Computed values

Within HSE, Y3RuO7 (C222_1) is found to have a theoretical minimum direct energy gap of 2.45 eV.
Within PBEsol, with HSE06's band energies, Ag2InAlO4 (P-3m1) is found to have an n-type weighted mobility μn(md*/m0)^(3/2) of 70 cm2/V·s and an electron mobility along [001] (tetragonal) or [0001] (trigonal or hexagonal) of 370 cm2/V·s.
Within r²SCAN, Be2SnSiSb4(116) (I-4) is found to have a surface energy per unit area of 0.72 J/m2.
SrZn2O3 (Cmc21) was studied in PBE0, where its formation energy from the elements equals -1.96 eV/atom.
Within r²SCAN, Al2SeO6(100) (P4_2/mnm) is found to have a surface energy per unit area of 1.25 J/m2.
Within r²SCAN, VPd3(211) (Pm-3m) is found to have a WF of 4.49 eV.
MgPtSn2 (Cmcm) was studied in r²SCAN, where its volume equals 21.4 Å^3/atom.
Within r²SCAN, Sn3WO6 (P-1) (no spin) is found to have a formation energy from the elements of -1.65 eV/atom.
Within r²SCAN, harmonic, SmNiGa (P-62m) (element: Ni) is found to have an RMS displacement of Ni along one axis at 298 K (r2SCAN) of 0.098 angstrom.
K4Bi2O5 (P-1) was studied in HSE, where its theoretical minimum direct energy gap equals 3.79 eV.
Within r²SCAN+rVV10, Ag2MgSiSe4 (I-42m) is found to have a magnetic moment of 0.00 μB per atom.
Within DD-RSH-CAM with spin-orbit coupling, BiTaO4 (Pnna) is found to have a theoretical band gap Eg of 4.96 eV. Experiment gives BiTaO4 (phase not stated) a band gap of 2.7 eV.
Sm5Ir2Tl(001) (I4/mcm) was studied in r²SCAN, where its WF equals 3.57 eV.
Cu2CdGeTe2Se2 (C2) was studied in r²SCAN+rVV10, where its theoretical band gap Eg equals 0.18 eV.
BiMnAlO5(010) (Pbam) was studied in r²SCAN+U, where its surface energy per unit area equals 1.11 J/m2.
Within r²SCAN+rVV10, Na2ZnSiTe4(100) (I-42m) is found to have a surface energy per unit area of 0.29 J/m2.